Calculated properties

| Compound | Space group | Method | Remark | Enthalpy of mixing ΔH_mix from the P-4m2 end members In2PAs and Al2PAs [meV/atom] |
|---|---|---|---|---|
| orthorhombic Al3InP2As2 | Fmm2, orthorhombic | PBE+D4 | doubtful: it includes the strain energy of another functional's geometry | 2.602 |
| AlIn3P2As2 | Fmm2 | AM05 | doubtful: it includes the strain energy of another functional's geometry | 3.320 |